First-principles data

| Formula | Symmetry | Case | Theory | Remark | Result | experimental value |
|---|---|---|---|---|---|---|
| Zr3Ta3In4 | Amm2 | - | PBE | - | crystallographic density Dx 9.992 g/cm3; mean NN distance 2.829 angstrom; a 3.668 angstrom; b 10.71 angstrom; c 10.79 angstrom; mean distance between the In site and its first-shell neighbors 2.987 angstrom | - |
| SrMg2CO | P3m1 | - | PBEsol | - | crystallographic density Dx 3.523 g/cm3; mean NN distance 2.316 angstrom; a 3.735 angstrom; c 6.409 angstrom; mean distance between the Mg site and its first-shell neighbors 2.228 angstrom | - |
| BeCd3Se2Te2 | P3m1 | - | PBE | - | crystallographic density Dx 5.294 g/cm3; mean NN distance 2.625 angstrom; a 4.350 angstrom; c 14.54 angstrom; avg. NN distance at the Be site (4 neighbors) 2.539 angstrom | - |
| Zr6MnTe2 | P-62m | - | LDA | - | crystallographic density Dx 7.872 g/cm3; mean NN distance 2.767 angstrom; a 7.687 angstrom; c 3.535 angstrom; avg. NN distance at the Mn site (6 neighbors) 2.558 angstrom | - |
| ordered Sr0.5Ca0.5SnO3 | P4/mmm | - | PBEsol | - | crystallographic density Dx 5.801 g/cm3; mean NN distance 2.183 angstrom; a 4.042 angstrom; c 8.081 angstrom; avg. NN distance at the Sn site (6 neighbors) 2.021 angstrom | - |
| ordered Ga0.25Sc0.75N | Cmmm | - | PBE | - | crystallographic density Dx 4.869 g/cm3; mean NN distance 2.203 angstrom; a 6.241 angstrom; b 9.043 angstrom; c 3.150 angstrom; avg. NN distance at the Ga site (6 neighbors) 2.221 angstrom | - |
| BaFe2P2I2 | Immm | ferromagnetic (001) planes stacked antiferromagnetically | PBEsol | - | crystallographic density Dx 5.196 g/cm3; mean NN distance 2.386 angstrom | - |
| cubic double perovskite Ba2BiTaO6 | - | +0.5% (110) biaxial strain | PBEsol | - | crystallographic density Dx 7.932 g/cm3; mean NN distance 2.228 angstrom; shortest Bi–neighbor distance in the first coordination shell 2.309 angstrom; longest Bi–X distance (X = first-shell neighbor) 2.323 angstrom; strain perpendicular to the (110) plane -0.478 % | - |
| TiZr2VSi4 | Pmm2 | - | PBE | - | crystallographic density Dx 5.122 g/cm3; mean NN distance 2.598 angstrom; a 3.710 angstrom; b 7.566 angstrom; c 4.546 angstrom; avg. NN distance at the V site (12 neighbors) 2.780 angstrom | - |
| Ag2InTaO5 | P4mm | - | PBE | - | crystallographic density Dx 7.280 g/cm3; mean NN distance 2.112 angstrom; a 4.002 angstrom; c 8.426 angstrom; avg. NN distance at the Ta site (5 neighbors) 1.989 angstrom | - |
| Pt3Cd7 | Im-3m | - | r2SCAN | - | crystallographic density Dx 10.71 g/cm3; mean NN distance 2.777 angstrom; a 9.476 angstrom; mean distance between the Cd site and its first-shell neighbors 2.870 angstrom | - |
| body-centered cubic aluminum | - | - | PBE | - | crystallographic density Dx 2.650 g/cm3; mean NN distance 2.801 angstrom; a 3.234 angstrom; minimum pair distance r_min around Al sites 2.801 angstrom | Al (Fm-3m): density = 2.7 g/cm³ (cast) |
| rock salt titanium mononitride | Fm-3m | +0.75% (001) biaxial strain | PBEsol | - | crystallographic density Dx 5.465 g/cm3; mean NN distance 2.095 angstrom; shortest Ti–neighbor distance in the first coordination shell 2.095 angstrom; longest Ti–X distance (X = first-shell neighbor) 2.118 angstrom; strain perpendicular to the (001) plane -0.331 % | unstrained TiN (NaCl type, Fm-3m): density = 5.44 g/cm³ |
| LuGaAl2O6 | C2/m | - | PBEsol | - | crystallographic density Dx 5.725 g/cm3; mean NN distance 1.847 angstrom; a 10.82 angstrom; b 3.291 angstrom; c 6.759 angstrom; ∠(a, c) of the conventional cell 107.9 ° | - |
| CuAl | P4/mmm | - | PBE | - | crystallographic density Dx 5.565 g/cm3; mean NN distance 2.609 angstrom; a 2.872 angstrom; c 3.275 angstrom; avg. NN distance at the Cu site (12 neighbors) 2.696 angstrom | CuAl (η, C2/m): density = 5.31 g/cm³ |
| Pb2SbTaO6 | Fm-3m | - | PBE | - | crystallographic density Dx 8.833 g/cm3; mean NN distance 2.223 angstrom; a 8.488 angstrom; avg. NN distance at the Sb site (6 neighbors) 2.248 angstrom | - |
| SrAu2As2 | P4/nmm | - | PBEsol | - | crystallographic density Dx 9.698 g/cm3; mean NN distance 2.747 angstrom; a 4.514 angstrom; c 10.61 angstrom; mean distance between the Au site and its first-shell neighbors 2.639 angstrom | - |
| FeTaO4 | F222 | - | PBEsol | - | crystallographic density Dx 6.823 g/cm3; mean NN distance 1.968 angstrom; a 5.434 angstrom; b 5.435 angstrom; c 9.914 angstrom; avg. NN distance at the Ta site (6 neighbors) 1.972 angstrom | - |
| B1 rubidium chloride | - | - | PBE | - | crystallographic density Dx 2.671 g/cm3; mean NN distance 3.350 angstrom; a 6.700 angstrom; avg. NN distance at the Cl site (6 neighbors) 3.350 angstrom | density = 2.76 g/cm³ (cubic, 298 K), a = 6.54 Å |
| elemental silver | Fm-3m | uniaxial [110] strain of -1.5% | PBEsol | - | crystallographic density Dx 10.82 g/cm3; mean NN distance 2.822 angstrom; shortest Ag–neighbor distance in the first coordination shell 2.822 angstrom; longest Ag–X distance (X = first-shell neighbor) 2.872 angstrom; average Poisson strain 0.569 % | unstrained Ag (Fm-3m): density = 10.5 g/cm³ (pure) |
| Ag2S | P21/m | - | PBEsol | - | crystallographic density Dx 7.069 g/cm3; mean NN distance 2.416 angstrom; a 4.180 angstrom; b 7.211 angstrom; c 4.180 angstrom; ∠(a, c) of the conventional cell 112.5 ° | Ag2S (acanthite, P21/c): density = 7.22 g/cm³ |
| GeHfCSn | P3m1 | - | r2SCAN | - | crystallographic density Dx 8.110 g/cm3; mean NN distance 2.256 angstrom; a 3.417 angstrom; c 7.730 angstrom; mean distance between the Hf site and its first-shell neighbors 2.103 angstrom | - |
| Zr4C3 | R-3m | - | PBE+D3(BJ) | - | crystallographic density Dx 6.533 g/cm3; mean NN distance 2.274 angstrom; a 3.323 angstrom; c 31.97 angstrom; mean distance between the Zr site and its first-shell neighbors 2.321 angstrom | - |
| TaMoCo2Al4 | Pmm2 | - | PBE | not the ground state | crystallographic density Dx 7.260 g/cm3; mean NN distance 2.628 angstrom; a 3.702 angstrom; b 3.862 angstrom; c 8.042 angstrom; avg. NN distance at the Ta site (12 neighbors) 2.795 angstrom | - |